Simulation summary

[DFT (PBEsol)] orthorhombic In₈N₃As₅ [Pmm2, No. 25], P atom occupying an As lattice site (site 1 of 3), 1 in every 10 substituted: substitution energy = 0.01 eV
[DFT (r2SCAN)] monoclinic Ga₇InP₆Sb₂ [Pm, No. 6], Sn atom occupying a Sb lattice site (next to 3 Ga and 1 In), 1 in every 4 substituted (remark: doubtful): substitution energy = 0.86 eV
[DFT (PBEsol)] tetragonal AlAg₄Mg₃ [I4/mmm, No. 139]: density of states within about 0.4 eV of the Fermi level = 0.240 states/eV per atom
[DFT (r2SCAN)] Cu4TiGeSe6 [Cm]: density = 5.435 g/cm³, mean distance to the nearest neighbour = 2.390 Å, lattice constant a = 6.852 Å, lattice constant b = 11.66 Å, lattice constant c = 6.832 Å, β of the conventional cell = 108.3 °
[HSE12s] rhombohedral Pt₃Ba [R3̄m, No. 166], (101̄0)-oriented surface, film 6.6 angstroms in thickness: density of states within about 0.2 eV of the Fermi level = 0.425 states/eV per atom
[DFT (PBEsol)] UAsS [P4/nmm], neutral H interstitial, 24-atom cell, from the pure elements: formation energy = 0.74 eV
[hybrid DFT (HSE06)] YNiAl5 [P4/mmm], Hf substituting for Y, 16.7% Hf: density of states within about 0.4 eV of the Fermi level = 0.264 states/eV per atom
[DFT (PBEsol)] Al₂Ru₃Ti, (010) slab, around 13 Å thick, {110} surface in the parent cubic setting, substitutional Ag on the outermost Al sites: computed band gap = 0.00 eV